First-principles data

With LDA, we obtain for Pd8In(110) surface (I4/mmm, No. 139) (t_film = 5.9 Å) (remark: doubtful: it includes the strain energy of another functional's geometry) a surface energy σ of 2.21 J/m2.

Calculations on Mn3Co2(001) surface (C2/c, No. 15) (t_film = 11.7 Å) with PET-OMat-S (machine-learned potential) yield a surface energy σ of 3.01 J/m2.

Calculations on the (11-20) surface of Mg2Pd4AuBi (R-3m) (4.5 Å film) with AM05 (remark: doubtful: it includes the strain energy of another functional's geometry) yield a surface energy σ of 1.09 J/m2.

With r²SCAN, we obtain for the (10-10) surface of MgNi3 (P63/mmc) (8.9 Å film) a surface energy σ of 1.56 J/m2.

With PBEsol, we obtain for MgLa2O4(110) surface (Cmce, No. 64) (t_film = 7.5 Å) a surface energy σ of 1.30 J/m2.

Calculations on In2Ga3As3Sb2(100) surface (Imm2, No. 44) (t_film = 4.2 Å) with PBEsol yield a surface energy σ of 0.44 J/m2.

Calculations on BaOsCoO6(11-20) surface (P312, No. 149) (t_film = 10.2 Å) with r²SCAN+rVV10 (remark: doubtful: it includes the strain energy of another functional's geometry) yield a surface energy σ of 0.84 J/m2.

With PBEsol, we obtain for CaLaZnIn(110) surface (F-43m, No. 216) (t_film = 8.0 Å) a surface energy σ of 0.82 J/m2.

Calculations on the (001) surface of InBr2 (Pnna) (5.2 Å film) with HSE06 yield a surface energy σ of 0.02 J/m2.

Calculations on IrSi(010) surface (P2_1/c, No. 14) (t_film = 20.5 Å) with HSE06 (remark: doubtful: it includes the strain energy of another functional's geometry) yield a surface energy σ of 2.36 J/m2.

With optB86b-vdW, we obtain for ScGe2(100) surface (Cmcm, No. 63) (t_film = 5.8 Å) (remark: doubtful: it includes the strain energy of another functional's geometry) a surface energy σ of 1.65 J/m2.

Calculations on Sr3Bi2O(110) surface (Cmcm, No. 63) (t_film = 3.8 Å) with SevenNet-0 (machine-learned potential) yield a surface energy σ of 0.49 J/m2.

Calculations on the (010) surface of BaAs3 (P21/c) (11.7 Å film) with rev-vdW-DF2 (remark: doubtful: it includes the strain energy of another functional's geometry) yield a surface energy σ of 0.57 J/m2.

With PBEsol, we obtain for the (110) surface of Rh2AgSi (P4/mmm) (4.0 Å film) a surface energy σ of 1.85 J/m2.

Calculations on Ti3V2C5(010) surface (C2/m, No. 12) (t_film = 4.2 Å) with PET-OMAD-S (machine-learned potential) yield a surface energy σ of 1.84 J/m2.

Calculations on Ti6MoCu(100) surface (I4/mmm, No. 139) (t_film = 6.4 Å) with MACE-MPA-0 (machine-learned potential) yield a surface energy σ of 1.77 J/m2.

With HSE06, we obtain for Ir3ZnGa2(110) surface (P4/mmm, No. 123) (t_film = 4.3 Å) (remark: doubtful: it includes the strain energy of another functional's geometry) a surface energy σ of 2.11 J/m2.

Calculations on Co8Si(110) surface (I4/mmm, No. 139) (t_film = 20.8 Å) with PBEsol yield a surface energy σ of 3.14 J/m2.

With r²SCAN, we obtain for Ca2PtAs2(001) surface (C2/m, No. 12) (t_film = 9.6 Å) a surface energy σ of 0.59 J/m2.

Calculations on Cs2ZrCl4Br2(100) surface (C2/m, No. 12) (t_film = 12.8 Å) with TM (remark: doubtful: it includes the strain energy of another functional's geometry) yield a surface energy σ of 0.13 J/m2.

With MACE-MPA-0 (machine-learned potential), we obtain for Mg4IrCu2(0001) surface (R-3m, No. 166) (t_film = 21.1 Å) a surface energy σ of 0.81 J/m2.

Calculations on Ti3AsSe3(0001) surface (P6_3/m, No. 176) (t_film = 8.8 Å) with PBEsol yield a surface energy σ of 1.09 J/m2.

With HSE06, we obtain for PbSnSSe(010) surface (Cm, No. 8) (t_film = 4.2 Å) a surface energy σ of 0.20 J/m2.

Calculations on Y3Ir(010) surface (Pnma, No. 62) (t_film = 9.2 Å) with HSE06 (remark: doubtful: it includes the strain energy of another functional's geometry) yield a surface energy σ of 1.00 J/m2.

With r²SCAN, we obtain for SrMgAu2Ge2(11-20) surface (P-3m1, No. 164) (t_film = 11.1 Å) a surface energy σ of 0.88 J/m2.

Calculations on Hf2Ni2AlSb(010) surface (I-42d, No. 122) (t_film = 10.5 Å) with PBEsol yield a surface energy σ of 2.12 J/m2.

Calculations on Ba2Pd6CuP(10-10) surface (R-3m, No. 166) (t_film = 7.8 Å) with PET-OMat-S (machine-learned potential) yield a surface energy σ of 0.70 J/m2.

Calculations on K2CuVS4(100) surface (Fddd, No. 70) (t_film = 4.0 Å) with SevenNet-l3i5 (machine-learned potential) yield a surface energy σ of 0.76 J/m2.

With r²SCAN, we obtain for Ni3In(100) surface (I4/mmm, No. 139) (t_film = 7.5 Å) (remark: doubtful: it includes the strain energy of another functional's geometry) a surface energy σ of 1.78 J/m2.

Calculations on MgCu2Zn4(100) surface (I4/mmm, No. 139) (t_film = 9.5 Å) with LDA (remark: doubtful: it includes the strain energy of another functional's geometry) yield a surface energy σ of 1.83 J/m2.

With LDA, we obtain for NbMo4(010) surface (Fmmm, No. 69) (t_film = 4.5 Å) (remark: doubtful: it includes the strain energy of another functional's geometry) a surface energy σ of 3.07 J/m2.

Calculations on HfTaGaC(11-20) surface (P-3m1, No. 164) (t_film = 7.9 Å) with HSE12s (remark: doubtful: it includes the strain energy of another functional's geometry) yield a surface energy σ of 2.65 J/m2.